DFT results

compound & space group & system & functional & remark & EA [eV] \\
\hline
scheelite-type scandium vanadate & I4$_{1}$/a, tetragonal & (001) slab, 10.5-Å-thick slab & LDA & - & 5.63 \\
orthorhombic IrF$_{4}$ (iridium tetrafluoride) & Fdd2, orthorhombic & (010) slab, 9.5-Å-thick slab & r²SCAN & - & 7.13 \\
trigonal HgZn$_{2}$Te$_{3}$ & P3m1, trigonal & (11$\bar{2}$0) slab, 4.4-Å-thick slab & GGA-PBEsol & - & 3.37 \\
monoclinic SnCl$_{2}$ (stannous chloride) & C2/m, monoclinic & two-dimensional crystal, 1 ML & HSE06 & - & 3.76 \\
trigonal Hf$_{3}$S$_{5}$Te & P31m, trigonal & two-dimensional crystal, 2L & LDA & doubtful & 5.26 \\
In5GaTeSe5 & - & sheet & BEEF-vdW & doubtful & 4.58 \\
ZrI$_{2}$ (zirconium diiodide) & - & neutral $\mathrm{V_{Zr}}$ defect in a sheet, 36 atoms per supercell & GGA-PBEsol & - & 3.98 \\
trigonal Ca$_{2}$Au$_{2}$PSb & P3m1, trigonal & (11$\bar{2}$0) slab, 6.7-Å-thick slab & HSE12s & doubtful: this k-mesh is coarse for a metal & 3.06 \\
monoclinic Ga$_{2}$PAs & P2$_{1}$/m, monoclinic & (010) slab, 13.7-Å-thick slab & MS-B86bl & - & 4.15 \\
monoclinic CdHg$_{2}$Te$_{3}$ & Cc, monoclinic & (010) slab, 20.7-Å-thick slab & PBEsol+D3 & - & 4.55 \\
tetragonal YAgSe$_{2}$ & P$\bar{4}$2$_{1}$m, tetragonal & (100) slab, 16.6-Å-thick slab & r2SCAN+rVV10 & - & 4.50 \\
rhombohedral Ga$_{2}$Al$_{3}$PAs$_{4}$ & R3m, rhombohedral & (11$\bar{2}$0) slab, 8.0-Å-thick slab & HSE06 & - & 3.98 \\
CaCu2GeS4 & I-42m & (100) surface, 14.5 Å film & r²SCAN & - & 3.64 \\
orthorhombic PbSnSe$_{2}$ & Cmmm, orthorhombic & (001) slab, 15.1-Å-thick slab & LDA & - & 3.98 \\
CsSnSbBr6 & P312 & (11-20) surface, 11.2 Å film & GGA-PBEsol & - & 4.07 \\
marrite (AgPbAsS$_{3}$) & - & (001) slab, 10.9-Å-thick slab & WC & - & 3.76 \\